Nb₃Ir₄Al₂Sb₃ (niobium iridium aluminum antimonide) in No. 215 by r2SCAN+rVV10 -> mass density 10.63 g/cm³, formation energy ΔEcp relative to the most competing phases 16 meV per atom, cohesive energy (E_coh) 6.23 eV per atom
BaIr₂As₂ (barium iridium arsenide) in No. 139 by r2SCAN+rVV10 -> mass density 10.53 g/cm³, cohesive energy (E_coh) 5.46 eV per atom, DOS at the Fermi level 0.535 per eV per atom
RhTa₃Ge₂C in No. 216 by DFT-r2SCAN -> mass density 13.07 g/cm³, formation energy ΔEcp relative to the most competing phases 229 meV per atom, cohesive energy (E_coh) 6.72 eV per atom, DOS at the Fermi level 0.62 per eV per atom
Hf-Nb-Os-Ga compound Hf₂NbOs₄Ga in No. 123 by DFT-r2SCAN -> mass density 16.58 g/cm³, formation energy ΔEcp relative to the most competing phases 45 meV per atom, cohesive energy (E_coh) 7.31 eV per atom, DOS at the Fermi level 0.08 per eV per atom
Rh₅IrSe₈ (rhodium iridium selenide) in No. 3 by DFT-r2SCAN -> mass density 8.53 g/cm³, formation energy ΔEcp relative to the most competing phases 19 meV per atom, cohesive energy (E_coh) 4.36 eV per atom, DOS at the Fermi level 0.26 per eV per atom
AlBaAsO in No. 63 by DFT-r2SCAN -> mass density 5.04 g/cm³, formation energy ΔEcp relative to the most competing phases 118 meV per atom, cohesive energy (E_coh) 4.85 eV per atom
MgFeO₂ (magnesium iron oxide) in No. 59 by r2SCAN+U -> mass density 4.77 g/cm³, formation energy ΔEcp relative to the most competing phases 22 meV per atom
ScBO in No. 166 by DFT-r2SCAN -> mass density 3.63 g/cm³, formation energy ΔEcp relative to the most competing phases 309 meV per atom, cohesive energy (E_coh) 6.50 eV per atom, DOS at the Fermi level 0.09 per eV per atom
Fe₂AlB₂ (iron aluminum boride) in No. 141 by DFT-r2SCAN -> mass density 5.88 g/cm³, formation energy ΔEcp relative to the most competing phases 9 meV per atom, cohesive energy (E_coh) 5.37 eV per atom, DOS at the Fermi level 0.16 per eV per atom
HfGe in P63/mmc by DFT-r2SCAN -> mass density 10.29 g/cm³, formation energy ΔEcp relative to the most competing phases 51 meV per atom, cohesive energy (E_coh) 5.76 eV per atom, DOS at the Fermi level 0.25 per eV per atom
BaFeSb₂ (barium iron antimonide) in No. 139 by DFT-r2SCAN -> mass density 6.12 g/cm³, cohesive energy (E_coh) 3.53 eV per atom, DOS at the Fermi level 0.083 per eV per atom
Y₆Ti₂₁C₂₆ (yttrium titanium carbide) in No. 225 by DFT-r2SCAN -> mass density 5.05 g/cm³, formation energy ΔEcp relative to the most competing phases 185 meV per atom, cohesive energy (E_coh) 6.74 eV per atom, DOS at the Fermi level 0.24 per eV per atom